Simulation summary

Formula & Space group & Case & Theory & Remark & Result \\
\hline
tetragonal La$_2$SSe & P4/mmm, No. 123 & S-site P, 1 of 8 replaced & r²SCAN & - & a-axis length 4.253 Å; lattice constant c 6.015 Å; average of the 6 shortest interatomic distances from the doping site 2.977 Å; relative change in mean atomic volume 0.566 % \\
triclinic AlInS$_2$ & P$\bar{1}$, No. 2 & - & WC & - & enthalpy of formation -0.8 eV atom⁻¹ \\
orthorhombic GeS$_4$Sr$_2$ & Fddd, No. 70 & - & GGA-PBEsol & - & enthalpy of formation -1.4 eV atom⁻¹ \\
rhombohedral CoS$_6$Ti$_3$ (11$\bar{2}$0) & R$\bar{3}$, No. 148 & film 11.5 angstroms in thickness & r²SCAN & - & surface energy σ 0.7 J/m2 \\
monoclinic AgZn$_4$ (110) & C2/m, No. 12 & film 10.5 angstroms in thickness & HSEsol & - & vacuum work function 4.3 eV \\
RuCo2Ni & P3m1 & - & r2SCAN+rVV10 & - & N(E) within ~0.4 eV of E$_F$ 1.034 states/eV per atom; spin polarisation in the vicinity of the Fermi level -30.95 %; maximum spin magnetic moment on a single atom 1.978 Bohr magnetons \\
Sr2NiH5 & I4mm & neutral H vacancy (site 2 of 2), 32-atom cell & PBEsol+DMFT & - & maximum long-time d-shell magnetic moment in the paramagnetic phase 0.459 Bohr magnetons; largest unscreened (instantaneous) d-shell local moment 0.970 Bohr magnetons \\
MgBiO3 & R3 & Lu substituting for Mg (site 2 of 2), 1 in 8 & r²SCAN & - & a-axis length 5.590 Å; lattice constant c 14.39 Å; average of the 6 shortest interatomic distances from the doping site 2.193 Å; relative change in mean atomic volume 3.012 % \\
tetragonal Br$_4$Cu$_2$Zn (101) & I$\bar{4}$2m, No. 121 & film 10.0 angstroms in thickness & HSEsol & - & ionization energy 6.7 eV \\
tetragonal CsF$_4$Mn & P4/n, No. 85 & neutral F vacancy (3-fold site), 24-atom supercell, referenced to the pure elements & HSE & - & E$_f$ 3.1 eV \\
tetragonal Cu$_5$Mo & P4/mmm, No. 123 & Cu-site Pd (site 2 of 3), 1 of 45 replaced & HSE & doubtful: it includes the strain energy of another functional's geometry & substitutional energy -0.4 eV \\
monoclinic CoNiZr$_2$ (010) & P2$_1$/m, No. 11 & film 4.0 angstroms in thickness & r²SCAN & - & mean nearest-neighbour (NN) spacing 2.422 Å; extent of the slab's atomic coordinates along the surface normal 1.931 Å; minimum distance between any two atoms 2.396 Å \\
CaAuBi2 & P4/nmm & (100) surface, 11.7 Å film & r2SCAN+SOC & - & surface energy σ 0.5 J/m2 \\
trigonal Sb$_2$Se$_6$Sn$_3$ & P$\bar{3}$1m, No. 162 & - & r²SCAN & - & average volume per atom 29 Å³ per atom \\
VNbO4 & P-421m & (100) surface, 4.7 Å film & GGA-PBEsol & - & N(E) within ~0.2 eV of E$_F$ 0.503 states/eV per atom; spin polarisation in the vicinity of the Fermi level 98.81 %; maximum spin magnetic moment on a single atom 1.672 Bohr magnetons \\
rhombohedral Ba$_2$O$_8$SrV$_2$ & R$\bar{3}$m, No. 166 & neutral interstitial Sr, 26-atom supercell, referenced to the pure elements & GGA-PBEsol & - & E$_f$ 5.1 eV \\
antifluorite Li$_2$S (110) & Fm$\bar{3}$m, No. 225 & film 4.0 angstroms in thickness & WC & doubtful: it includes the strain energy of another functional's geometry & surface energy σ 0.5 J/m2 \\
triclinic Ba$_2$O$_{18}$Ru$_7$ & P$\bar{1}$, No. 2 & - & SOGGA & doubtful: it includes the strain energy of another functional's geometry & enthalpy of formation -1.4 eV atom⁻¹ \\
Mg2ScZn & P4mm & neutral Mg-on-Zn antisite, 32-atom cell, from the pure elements & SevenNet-0 (machine-learned potential) & doubtful: it relaxed to a cell whose proportions differ from the given one's by over 8% & E$_f$ 0.6 eV \\
monoclinic GaIn$_3$PSb$_3$ (010) & Cm, No. 8 & film 6.6 angstroms in thickness & GGA-PBEsol & - & ionization energy 4.8 eV \\
triclinic Fe$_2$Pd$_5$ & P$\bar{1}$, No. 2 & Fe-site Al, 1 of 8 replaced & r²SCAN & - & substitutional energy -1.8 eV \\
ZrAgZn2 & Fm-3m & (110) surface, 6.8 Å film & HSE & - & vacuum work function 4.2 eV \\
trigonal AsClSe & P3m1, No. 156 & ultrathin sheet, 1 ML & HSE06+D3(BJ) & - & theoretical band gap 2.2 eV \\
trigonal Cd$_2$MgS$_6$Zn$_3$ & P3m1, No. 156 & neutral Mg antisite on the Zn site (site 2 of 3), 48-atom supercell, referenced to the pure elements & DFT-LDA & doubtful: it includes the strain energy of another functional's geometry & E$_f$ -1.4 eV \\